Calculated properties

## monoclinic Mg2NbN3 in No. 15, point defect Ti_Nb, in the growth that favours it most
r2SCAN with HSE06 band edges results
remark: further charges may be stable
formation energy with Fermi level in mid gap: 0.62 eV

## Ti2CS MAX phase
r2SCAN with spin–orbit coupling results
remark: The undoped crystal's own electrons and holes change the coefficient by 10 μV/K or more up to 10²¹ per cm³ at 300 K, up to 10²¹ at 600 K and up to 10²¹ at 900 K, and the second set's often at heavier doping and lower temperature too. Those values hang on the overlap, and on giving electrons and holes the same relaxation time. r2SCAN can close a real gap
undoped conductivity over relaxation time (300 K): 150 ×10¹⁸ per Ω m s
undoped conductivity over relaxation time (600 K): 160 ×10¹⁸ per Ω m s

## rhombohedral La3BiO6 in No. 148
GW (G0W0 from r2SCAN) results
calculated band gap: 4.31 eV

## monoclinic RbHgPdBr5 in No. 15
r2SCAN+rVV10 results
quadrupole coupling size (Hg): 216 MHz
highest NQR line (Hg): 117 MHz

## rhombohedral Hg5Te4Se in No. 160
r2SCAN with spin–orbit coupling results
remark: The undoped crystal's own electrons and holes change the coefficient by 10 μV/K or more up to 10¹⁹ per cm³ at 300 K, up to 10²⁰ at 600 K and up to 10²⁰ at 900 K, and the second set's often at heavier doping and lower temperature too. Those values, of which some even have their sign reversed, hang on the overlap, and on giving electrons and holes the same relaxation time. r2SCAN can close a real gap. HSE06 gives these bands no gap
undoped Seebeck coefficient (300 K): -1 μV/K

## monoclinic WNiRh6 in No. 12
r2SCAN with spin–orbit coupling results
orbital moments (spins along [1 0 −0.28], Ni): 0.058 μB
orbital moments (spins along b, Ni): 0.049 μB

## orthorhombic Rb2TiSe3 in No. 63
r2SCAN+rVV10 shifted to the HSE06 gap results
direct absorption at 589 nm: 5.0 per μm

## TaMnAl in Imma
r2SCAN with spin–orbit coupling results
magnetic anisotropy constant: 5.68 MJ/m³
magnetic anisotropy energy: 1.6 meV per magnetic atom